Task: estimate the SevenNet-l3i5 (machine-learned potential) result for Ag2CuSbTe4 in I-42m.
Answer: single-crystal elastic constant C44 13.28 GPa, VRH Poisson's ratio 0.380, longitudinal wave speed c_L in a polycrystal 2.868 km s⁻¹, polycrystalline shear wave velocity 1.260 km s⁻¹ and Debye temperature from elastic constants 132.9 K

Task: estimate the DFT-HSE06 result for a neutral Cl vacancy (site 5 of 7) in TlBi2Cl7 in P-1 (40-atom cell, from the pure elements) (remark: doubtful: it includes the strain energy of another functional's geometry).
Answer: energy of formation 2.62 eV

Q: What does DFT-PBEsol give for In7Sn2 in P-31m?
A: The N(E) within ~0.4 eV of E_F is 0.497 states/eV per atom.

Task: estimate the DFT-r2SCAN result for BeZnS2 in Pmc21.
Answer: hole effective mass (harmonic mean over directions) 0.603 m_0

Q: What does DFT-PBEsol give for FeBiO4(110) in I41md (4.8 Å thick film)?
A: The surface energy is 0.41 J/m².

Task: estimate the DFT-PBEsol result for KNaTl2O2 in Cm.
Answer: bulk elastic modulus 23 GPa

Q: What does PBE0 give for RbScCr2O8 in C2/m?
A: The theoretical largest spacing between adjacent energy levels near the Fermi level is 4.629 eV and the theoretical energy gap between occupied and unoccupied states is 4.629 eV.

Q: What does DFT-HSE06 give for In2SnGeO7 in Cm?
A: The volume is 13.8 Å^3/atom.